First-principles data

Task: estimate the DFT-r2SCAN result for MgNiRhSn intermetallic [F-43m].
Answer: interband ε2 (0.5 eV) 22, interband ε2 (0.75 eV) 9.8, interband ε2 (1 eV) 9.4, interband ε2 (1.25 eV) 9.6, interband ε2 (1.5 eV) 10 and interband ε2 (2 eV) 11